DFT results

formula  space group  system  method  remark  surface energy [J/m²]
rhombohedral AuCu2Sn4  R-3m  (10-11) facet, 11.2 Å film  PET-OMat-S (machine-learned potential)  -  0.50
RbScHgBr6  P312  (11-20) surface, 10.6 Å film  r2SCAN+D3(BJ)  -  0.21
cubic SrLaAgIn  F-43m  (110) facet, 11.0 Å film  r2SCAN+SOC  doubtful: it includes the strain energy of another functional's geometry  0.66
BaSnF6  Fm-3m  (001) surface, 9.1 Å film  r2SCAN  -  0.25
rhombohedral MgAg3Ga3  R-3  (0001) facet, 10.4 Å film  HSE06  doubtful: it includes the strain energy of another functional's geometry  0.98
CaHSBr  P63mc  (11-20) surface, 4.3 Å film  r2SCAN+SOC  doubtful: it includes the strain energy of another functional's geometry  0.28
rhombohedral Pt3Cu  R-3m  (10-10) facet, 6.3 Å film  N12  doubtful: it includes the strain energy of another functional's geometry  1.96
trigonal Hf2Zr3N4  P-3m1  (10-10) facet, 5.6 Å film  PBEsol  -  2.70